With HISS, we obtain for a C dangling bond (backed by three C, a C on a Si site of the top layer) with Al in place of the C near the interface of SiO2 on the polar faces of 4H-SiC (model 4) (1.1 Å deep in 4H-SiC, interface 1, Si-face (0001) 4H-SiC/SiO2) (remark: one site in one model; shallow levels aren't counted) a charge state of lowest formation energy for EF from Ev to Ec of 4H-SiC of 0.00 e.